Compound; Space group; System; Method; Result
WSSe; -; ultrathin sheet; r²SCAN; "average nearest-neighbor distance 2.454 angstrom; thickness between the outermost atoms 3.220 angstrom; unit-cell edge length a 3.246 angstrom; average nearest-neighbor distance at the 6-coordinate W site 2.472 angstrom"
indium gallium aluminum phosphide (InGa₃Al₂P₆); P3m1; cell parameters taken from InGa₃Al₂As₆; r²SCAN; "average nearest-neighbor distance 2.459 angstrom; average nearest-neighbor distance at the 4-coordinate P site 2.488 angstrom"
Ga₂NP; P3m1; cell parameters taken from Al₂NP; r²SCAN; "average nearest-neighbor distance 2.043 angstrom; average first-shell bond length around the Ga site 2.036 angstrom"
rhombohedral molybdenum(IV) sulfide; -; uniaxially strained by +2.4% along [11-20], zero transverse strain; PBE+D3(BJ); "average nearest-neighbor distance 2.398 angstrom; shortest S nearest-neighbour distance 2.397 angstrom; longest S–neighbour distance in the first coordination sphere 2.414 angstrom"
PtW₃S₂Se₆; P3m1; sheared by +2.25% between the [1-100] and [0001] axes; PBE+D3(BJ); "average nearest-neighbor distance 2.500 angstrom; shortest Pt nearest-neighbour distance 2.548 angstrom; longest Pt–neighbour distance in the first coordination sphere 2.560 angstrom"
Cr₂SeTe; P4mm; uniaxially strained by +2.4% along [100], zero transverse strain; rev-vdW-DF2; "average nearest-neighbor distance 2.475 angstrom; shortest Cr nearest-neighbour distance 2.430 angstrom; longest Cr–neighbour distance in the first coordination sphere 2.609 angstrom"
GeZrO₃; Pm-3m; cell parameters taken from GeTiO₃; PBE; "average nearest-neighbor distance 2.102 angstrom; average nearest-neighbor distance at the 6-coordinate Zr site 1.941 angstrom"
BaSrHf2O6; P4/mmm; +3.6% shear strain between [110] and [001]; r²SCAN; "average nearest-neighbor distance 2.224 angstrom; shortest Hf nearest-neighbour distance 2.040 angstrom; longest Hf–neighbour distance in the first coordination sphere 2.095 angstrom"